DFT results

According to r2SCAN, CoMn3B4 (Amm2, #38) has an incompressibility of 223 GPa.

At the r2SCAN level, LiCo2Ga3 (P-3m1) shows a magnetization M of 0.00 μ_B/atom.

According to r2SCAN, Ga2ZnGeAs4 (I-42m, #121) has a magnetization M of 0.00 μ_B/atom.

According to r2SCAN, BiMg2GaO6 (R3) has an average volume per atom of 11.0 Å^3/atom.

According to HSE06, Rb2Hf3O8 (P-1, #2) (remark: without LO-TO splitting) has a top zone-centre optical mode of 964 1/cm.

According to r²SCAN+U, TiRh2MgO6 (R3, #146) has a formation energy per atom of -2.06 eV/atom.

According to r²SCAN0, LaAsO4 (P6222) has an ε(0) of 8.7.

According to isotropic Eliashberg theory in r²SCAN, SnNb6As (F4132, #210) has a Tc obtained from the isotropic Eliashberg equations with the r²SCAN functional of 11.2 K.

According to r²SCAN+rVV10, In2HgTe4 (P-42m, #111) has an incompressibility of 31 GPa. In the lab, In2HgTe4 (defect stannite, I-42m) shows a bulk modulus of 29.9 GPa (single crystal, ultrasonic pulse superposition).

According to r2SCAN, Al7CuLiO14H5 (R3m, #160) (remark: without LO-TO splitting) has a top zone-centre optical mode of 1983 1/cm.

According to Boltzmann transport with scattering in proportion to the density of states (r²SCAN's bands fitted to HSE06's, with spin-orbit coupling), ZrTeS (P21/m, #11) (temperature: 600, bands: hse06, doping: 20) has a Seebeck coefficient α with DOS-proportional scattering at an n-type carrier density of 10²⁰ cm⁻³ and 600 K of -13 uV/K and a p-type Seebeck coefficient S (10²⁰ cm⁻³, 600 K, DOS-proportional scattering) of 55 uV/K.

At the r²SCAN+rVV10 level, SbAs (Pnma) shows an incompressibility of 29 GPa.

According to r²SCAN+U, Ag7Co7Au6Rh6O26 (R-3) has a magnetization M of 0.00 μ_B/atom.

At the r2SCAN level, Mg2BaSi2O7 (C2/c, #15) shows a density of 3.72 g/cc, a signed distance to the hull of all other phases (positive above) of 3 meV per atom and an atomisation energy per atom of 6.04 eV/atom.

According to DD-r²SCANH with spin-orbit coupling, ordered Ba0.5Sr0.5B2C2 (I422, #97) has a computed VBM–CBM gap of 0.64 eV.

At the strained cells' levels (r²SCAN, without spin-orbit coupling) level, Te2Se (C2, #5) (temperature: 300, bands: hse06, carriers: holes, doping: 19) shows a hole deformation potential of 2.5 eV.

According to r2SCAN, Be2B2O5 (C2) has an incompressibility of 223 GPa.

At the AMSET without the carriers' screening of phonons (r²SCAN's bands fitted to HSE06's, with spin-orbit coupling) level, K2PbUO6 (Fm-3m) (temperature: 900, bands: hse06, carriers: electrons, doping: 19) shows a Seebeck coefficient calculated with AMSET at 900 K and an electron concentration of 10¹⁹ cm⁻³ of -596 uV/K, a peak n-type thermoelectric power factor S²σ at 900 K from AMSET of 2.3 μW/(cm K²), a peak n-type thermoelectric power factor S²σ at 900 K along the most favorable axis, from AMSET of 2.3 μW/(cm K²), a best-to-worst-axis S²σ ratio at 900 K from AMSET, at the electron concentration that maximizes the best-axis S²σ of 1.0 and a peak dimensionless figure of merit for electron carriers at 900 K with an assumed phonon thermal conductivity κph of 0.20.

At the r²SCAN, with independent particles level, PdFeP (P-62m, #189) (gap: HSE06) shows a film thickness required to reach an optical density of 3 at 193 nm of 55 nm, a thin-film refractive index (n) at λ = 193 nm of 2.26 and a 193 nm k value of the film of 1.90.

At the r2SCAN level, Pb4Hf3TiO12 (Pc) shows a high-frequency dielectric constant ε∞ (r2SCAN) of 5.63.

According to HSE06, half-Heusler LiZnAs (F-43m) has a computed VBM–CBM gap of 1.59 eV. Experiment gives it a band gap of 1.5 eV (direct).

At the linear response in r²SCAN level, Mg6LiB2 (P-6m2, #187) (spin-orbit: if heavy) shows a r2SCAN electron-phonon coupling constant λ including any spin-orbit correction of 0.34.

According to r2SCAN, an Ag2Na4O(110) slab (I4/mmm, #139) has a work function of 2.17 eV.

At the r²SCAN, from the optical spectrum level, Rb3Cs8O4 (P-3m1, #164) shows an ωp,intra of 1.92 eV.